Simulation summary

Ru(0001) (clean surface), reaction CoCp(CO)2 → Co(C5H5)(CO)* + CO* (CoCp(CO)2 = dicarbonyl(cyclopentadienyl)cobalt) at a full inhibitor layer of acetylacetone (enol) (bound by Hacac → C5H7O2* + ½ H2; 2.5 per nm²), less one molecule per cell,, surface cell area 1.57 nm² / optB88-vdW//r2SCAN+rVV10 (remark: not checked against measurements; from a constrained structure, not a true saddle) / transition-state energy referenced to the reactants at infinite separation: -2.11 eV
ordinary-density a-SiO₂ constructed with a bond-switching algorithm, reaction Si-O + H2O → Si-OH + H-O of one molecule with one Si-O bond, site selected as typical, Si–O distance 1.61 Å, first shell of 4 O for the attacked Si and 2 Si for the leaving O, Si–O–Si = 166° / rev-vdW-DF2 on r2SCAN+rVV10 geometries (remark: barely checked against measurements; the glass is a bond-switching model; probably about 0.2 eV too low, to judge by coupled cluster on molecules; the highest of 2 saddles; the attacked bond doesn't fully break; a higher saddle may lie on the way) / E_TS (vs. free gas + empty glass): 1.42 eV / transition-state energy above the molecule's lowest state beside the bond: 1.77 eV
amorphous Al₂O₃ with 7.2×10¹⁴ OH/cm², reaction O-[C3H9Si]* + MoO2Cl2 → O-MoOCl2(O[C3H9Si])* at a full inhibitor layer of (diethylamino)trimethylsilane (bound by SiMe3(NEt2) + H* → SiC3H9* + C4H11N; 2.7 per nm²), surface cell area 1.11 nm² / HSE06-D3(BJ)//r2SCAN+rVV10 (remark: not checked against measurements; one patch of a glass that a learned potential made; the slab has a lower form) / transition-state energy referenced to the reactants at infinite separation: 0.79 eV / E_TS − E_IS, with the adsorbed state as initial state (IS): 1.46 eV / reaction energy to the adsorbed products, relative to the separated reactants: -0.59 eV
amorphous Si₃N₄ with 4.3 NH₂ and 4.3 NH per 100 Å² of surface, reaction N-H* + MoO2Cl2 → N-MoO2Cl* + HCl at a full inhibitor layer of 2,2,6,6-tetramethyl-3,5-heptanedione (enol) (bound by Hthd + NH2* → C11H19O2* + NH3; 1.7 per nm²), surface cell area 1.16 nm² / optB88-vdW//r2SCAN+rVV10 (remark: not checked against measurements; from a constrained structure, not a true saddle; its edge-sharing tetrahedra may be unusually reactive; one patch of a glass that a learned potential made; the slab has a lower form) / transition-state energy referenced to the reactants at infinite separation: 1.20 eV / E_TS − E_IS, with the adsorbed state as initial state (IS): 1.72 eV
clean (100)-oriented TiN surface, reaction Ru(chd)(CO)3 → Ru(chd)(CO)2* + CO* (Ru(chd)(CO)3 = tricarbonyl(1,3-cyclohexadiene)ruthenium) at a full inhibitor layer of acetic acid (bound by AcOH → C2H3O2* + ½ H2; 5.6 per nm²), surface cell area 1.78 nm² / rev-vdW-DF2//r2SCAN+rVV10 (remark: not checked against measurements; from a constrained structure, not a true saddle) / transition-state energy referenced to the reactants at infinite separation: 3.54 eV / inhibitor-induced shift in transition-state energy (inhibited minus uninhibited surface, each at its best site): 4.00 eV
W(110) (clean surface), reaction MoCl5 → MoCl4* + Cl* at a full inhibitor layer of pyrrole (bound by pyrrole → C4H4N* + ½ H2; 4.7 per nm²), less one molecule per cell,, surface cell area 1.48 nm² / optB88-vdW//r2SCAN+rVV10 (remark: not checked against measurements; from a constrained structure, not a true saddle) / transition-state energy referenced to the reactants at infinite separation: -1.80 eV / inhibitor-induced shift in transition-state energy (inhibited minus uninhibited surface, each at its best site): 4.19 eV
amorphous HfO₂ with 6.7×10¹⁴ OH/cm², reaction O-H* + HfCl4 → O-HfCl3* + HCl at a full inhibitor layer of butylphosphonic acid (bound by BuPO3H2 + OH* → PC4H10O3* + H2O; 3.3 per nm²), surface cell area 1.19 nm² / r2SCAN+rVV10 (remark: not checked against measurements; one patch of a glass that a learned potential made; the top may be a constrained point on the way into the layer) / transition-state energy referenced to the reactants at infinite separation: -0.32 eV / E_TS − E_IS, with the adsorbed state as initial state (IS): 0.98 eV / inhibitor-induced shift in transition-state energy (inhibited minus uninhibited surface, each at its best site): 1.32 eV